Within G0W0@r2SCAN+U, V3MoO6 (space group R3) (start: r²SCAN+U) is found to have a band gap by G0W0 from r2SCAN+U of 1.17 eV, a least direct gap within one spin by G0W0 from r2SCAN+U of 1.21 eV, a splitting of the conduction edge between the spins by G0W0 from r2SCAN+U of 0.00 eV and a splitting of the valence edge between the spins by G0W0 from r2SCAN+U of 0.00 eV. Within r2SCAN, PrMg4Ga2 (space group Cmmm) (remark: 4f moments left out) is found to have a net moment of 0.00 μB per atom. Ba3Al2P4 (space group Pnma) was studied in r2SCAN, where its net moment equals 0.00 μB per atom. Within PBEsol, with HSE06's band energies, MgCdZn2S4 (space group I-4) (carriers: electrons) is found to have an acoustic phonons' share of the electrons' resistance, to the nearest 5% of 0.00 % and an electrons' density-of-states mass on HSE06's bands of 0.22 mₑ. MnBrF (space group Pmmn) was studied in r2SCAN, where its shear modulus equals 9 GPa and its Young's modulus equals 24 GPa. Within r2SCAN+rVV10, Hg2SnGeAs4 (space group I-4) is found to have a bulk modulus of 61 GPa. Within HSE06, Mn3O4 (space group I41/amd) is found to have a free path beyond which half of the heat is carried at 300 K by the Boltzmann equation in HSE06 of 60.3 nm, a share of the heat-carrying phonons' scattering that is by four-phonon collisions at 300 K by the Boltzmann equation in HSE06 of 6.8 % and a share of the lattice thermal conductivity in HSE06 at 300 K that is left in grains of 50 nm of 52.1 %. a Ba3Rh(CN)3(0001) slab (space group P63/m) was studied in r2SCAN, where its surface energy equals 0.59 J/m². Within r2SCAN, AgAlTe2 (space group I-42d) is found to have a lattice thermal conductivity along a at 300 K by the Boltzmann equation in r2SCAN of 1.67 W/(m K), a lattice thermal conductivity along b at 300 K by the Boltzmann equation in r2SCAN of 1.67 W/(m K), a lattice thermal conductivity along c at 300 K by the Boltzmann equation in r2SCAN of 1.59 W/(m K), a free path beyond which half of the heat is carried at 300 K by the Boltzmann equation in r2SCAN of 68.8 nm, a mean lattice thermal conductivity with one isotope of each element at 300 K by the Boltzmann equation in r2SCAN of 1.65 W/(m K) and a share of the heat-carrying phonons' scattering that is by four-phonon collisions at 300 K by the Boltzmann equation in r2SCAN of 23.5 %. Ca2BN (space group Pnma) was studied in r2SCAN, where its density equals 2.27 g/cm³, its energy above competing phases equals 33 meV/atom, its cohesive energy equals 4.59 eV/atom and its states at Fermi level equals 0.36 per eV per atom. Cu2Al2Te3Se (space group C2) was studied in r2SCAN+rVV10, where its energy of formation equals -0.47 eV per atom. CaSc2Te4 (space group P2/m) was studied in strained cells' stresses (r2SCAN+rVV10), where its longitudinal modulus, as AMSET was given it equals 75 GPa.